r²SCAN predicts that Fe3Pd4Cu (P4/mmm) has a mass per unit volume of 10.03 g/cc, an energy relative to the most stable decomposition products of 23 meV/atom, an atomization energy per atom of 4.41 eV per atom and a density of states at the Fermi energy of 0.59 per eV per atom.
r²SCAN gives ZnNiTb (P6̄2m, no. 189) a mass per unit volume of 8.93 g/cc, an energy relative to the most stable decomposition products of 4 meV/atom and a density of states at the Fermi energy of 0.69 per eV per atom.
r²SCAN+rVV10 gives Zr₂As₃Se (P4mm, no. 99) a mass per unit volume of 6.96 g/cc, an energy relative to the most stable decomposition products of 34 meV/atom, an atomization energy per atom of 5.09 eV per atom and a density of states at the Fermi energy of 0.20 per eV per atom.
r²SCAN predicts that FeGaSi (I4mm) has a mass per unit volume of 6.90 g/cc, an energy relative to the most stable decomposition products of 170 meV/atom, an atomization energy per atom of 4.09 eV per atom and a density of states at the Fermi energy of 0.17 per eV per atom.